First-principles data

Rh2MnGa [No. 225]
functional: DFT-PBEsol
magnetic moment: 1.02 μB per atom